Y2PdPt9 in P4/mmm was studied in r²SCAN, where its states at the Fermi level per eV per atom of its element (Y 4d) equals 0.27, its states at the Fermi level per eV per atom of its element (Pd 4d) equals 1.09 and its states at the Fermi level per eV per atom of its element (Pt 5d) equals 1.01.